DFT results

crystal	space group	theory	volume [Å³/atom]
MgHgP2S6	R3	r2SCAN+rVV10	21.4